{"compound": "tetragonal NiBa2SbN", "space_group": "#123", "method": "r²SCAN+rVV10", "average volume of barium atoms by Bader partitioning [Å^3]": 26.2, "average volume of nickel atoms by Bader partitioning [Å^3]": 19.3, "average volume of antimony atoms by Bader partitioning [Å^3]": 40.6, "average volume of nitrogen atoms by Bader partitioning [Å^3]": 15.6}
{"compound": "La4Cu2ZnMoO12", "space_group": "C2/m", "method": "r²SCAN+U", "average volume of lanthanum atoms by Bader partitioning [Å^3]": 18.2, "average volume of copper atoms by Bader partitioning [Å^3]": 13.2, "average volume of zinc atoms by Bader partitioning [Å^3]": 12.5, "average volume of molybdenum atoms by Bader partitioning [Å^3]": 9.8, "average volume of oxygen atoms by Bader partitioning [Å^3]": 14.8}
{"compound": "orthorhombic ZnMg4Sr", "space_group": "#51", "method": "r2SCAN", "average volume of strontium atoms by Bader partitioning [Å^3]": 23.4, "average volume of magnesium atoms by Bader partitioning [Å^3]": 19.0, "average volume of zinc atoms by Bader partitioning [Å^3]": 53.6}
{"compound": "monoclinic La6Ge3I5", "space_group": "#12", "method": "r²SCAN+rVV10", "average volume of lanthanum atoms by Bader partitioning [Å^3]": 24.6, "average volume of germanium atoms by Bader partitioning [Å^3]": 37.9, "average volume of iodine atoms by Bader partitioning [Å^3]": 48.7}